DFT results

According to transition-state theory on optB88-vdW//r2SCAN+rVV10, the reaction [C2H4S2]H* + Ru(EtCp)2 → [C2H4S2]Ru(EtCp)* + EtCpH (Ru(EtCp)2 = bis(ethylcyclopentadienyl)ruthenium) at a full inhibitor layer of 1,2-ethanedithiol (bound by ethanedithiol → C2H5S2* + ½ H2; 6.1 per nm²), less one molecule per cell, on Cu (111), bare (1.48 nm² cell, gas at 10 Pa) (remark: not checked against measurements; a higher saddle may lie on the way; an unconfirmed saddle; the product can fall back, so it assumes a further step that takes 1 s; the reference layer relaxed to a lower form; with estimated vibrations) has a log10 of the net rate per site in s⁻¹, ignoring competing reactions (150 °C) of -3.0, a log10 of the net rate per site in s⁻¹, ignoring competing reactions (250 °C) of -5.0 and a log10 of the net rate per site in s⁻¹, ignoring competing reactions (350 °C) of -6.1.